DD-PBE0 run on an O vacancy in amorphous InGaZnO4 of low density (5.53 g/cm³), 168-atom sample no. 1 (remark: a learned potential made the glass; not checked against measurements) finished: long-range migration barrier from the deepest site (charge +2) = 1.56 eV
HSE06 run on an O vacancy in amorphous In-Ga-Zn oxide (In:Ga:Zn = 3:2:1), 174-atom sample no. 6 (remark: a learned potential made the glass; not checked against measurements) finished: long-range migration barrier from the deepest site (charge +2) = 1.48 eV
HISS run on interstitial H in amorphous In-Zn oxide (In:Zn = 2:1), 168-atom sample no. 7 (remark: a learned potential made the glass; the activation energy is too high, to judge by measurements; the highest saddle's energy is only estimated) finished: long-range migration barrier from the deepest site (charge +1) = 1.43 eV
HISS run on V_O defect in amorphous In-Ga-Zn oxide, In/Ga/Zn = 1/1/2, sample average (remark: a learned potential made the glass; not checked against measurements) finished: long-range migration barrier from the deepest site (charge +2) = 1.53 eV
HISS run on oxygen vacancy (V_O) in a-In2O3, 180-atom cell, configuration 7 (remark: a learned potential made the glass; not checked against measurements; the highest saddle's energy is only estimated; corrected for the glass's own relaxation) finished: long-range migration barrier from the deepest site (charge +2) = 1.61 eV
DD-PBE0 run on H interstitial in amorphous In-Ga-Zn-O (In:Ga:Zn = 4:2:3), 168-atom cell, configuration 3 (remark: a learned potential made the glass; the activation energy is too high, to judge by measurements; corrected for the glass's own relaxation) finished: long-range migration barrier from the deepest site (charge +1) = 1.46 eV
HSE06 run on H interstitial in amorphous In-Ga-Zn-O (In:Ga:Zn = 3:1:2), 168-atom cell, configuration 5 (remark: a learned potential made the glass; the activation energy is too high, to judge by measurements; the highest saddle's energy is only estimated) finished: long-range migration barrier from the deepest site (charge +1) = 1.24 eV
HSE06 run on interstitial H in amorphous In-Ga-Zn oxide (In:Ga:Zn = 2:2:1), 168-atom sample no. 7 (remark: a learned potential made the glass; the activation energy is too high, to judge by measurements) finished: long-range migration barrier from the deepest site (charge +1) = 1.32 eV
HISS run on H interstitial in amorphous In-Ga-Zn-O (In:Ga:Zn = 2:3:1), 174-atom cell, configuration 1 (remark: a learned potential made the glass; the activation energy is too high, to judge by measurements) finished: long-range migration barrier from the deepest site (charge +1) = 1.39 eV
HSE06 (relaxed in HSE06) run on oxygen vacancy (V_O) in amorphous indium gallium oxide with In:Ga = 2:1, 180-atom cell, configuration 7 (remark: a learned potential made the glass; not checked against measurements; corrected for the glass's own relaxation) finished: long-range migration barrier from the deepest site (charge +2) = 1.36 eV
HSE06 run on oxygen vacancy (V_O) in amorphous indium zinc oxide with In:Zn = 1:5, 150-atom cell, configuration 5 (remark: a learned potential made the glass; not checked against measurements; the highest saddle's energy is only estimated) finished: long-range migration barrier from the deepest site (charge +2) = 1.45 eV
r2SCAN run on a-In-Ga-O (In:Ga = 1:1) containing an H_i defect, 180-atom cell, configuration 2 (remark: a learned potential made the glass; the activation energy is too high, to judge by measurements) finished: long-range migration barrier from the deepest site (charge +1) = 1.32 eV